Calculated properties

According to PBE, epsilon-iron (remark: not the ground state; doubtful) has a ρ of 9.117 g/cm^3, an avg. NN distance rNN of 2.406 Å, a lattice parameter a of 2.459 Å, a lattice parameter c of 3.885 Å and a ⟨dNN⟩ (Fe site, 12-fold coordination) of 2.432 Å. When Fe (Im-3m) is measured, the density is 7870 kg/m³ (at STP).
According to PBE, GaAlO3 [Cc] has a ρ of 3.636 g/cm^3, an avg. NN distance rNN of 1.806 Å, a lattice parameter a of 9.459 Å, a unit-cell parameter b of 5.835 Å, a lattice parameter c of 5.204 Å and a conventional-cell β of 113.0 deg.
According to PBE, Pb3PtS8 [R-3m] has a ρ of 5.654 g/cm^3, an avg. NN distance rNN of 2.533 Å, a lattice parameter a of 7.773 Å, a lattice parameter c of 18.07 Å and a ⟨dNN⟩ (Pb site, 6-fold coordination) of 2.717 Å.
At the PBEsol level, Mg2ZrTiO6 [Fm-3m] shows a ρ of 3.867 g/cm^3, an avg. NN distance rNN of 2.097 Å, a lattice parameter a of 7.869 Å and a ⟨dNN⟩ (Mg site, 12-fold coordination) of 2.783 Å.